DFT results

thermal ALD of Ir on Ir(111) from Ir(C2H4)2(acac), then SiH(CH3)3, doses: 10 Pa for 2 s then 100 Pa for 10 s, with 5 s purges, acac: acetylacetonate by a mean-field microkinetic model on rev-vdW-DF2 (worse than guessing on published processes) (remark: this model missed its lab check; the model has no sink for the precursor's carbon, so any that stays limits growth; no growth of Ir, with solid C favoured; that may be false, as this functional puts deposition too far uphill; not yet steady) -> net Ir growth per cycle at 100 °C 0.00 atoms/nm², net Ir growth per cycle at 300 °C 0.065 atoms/nm²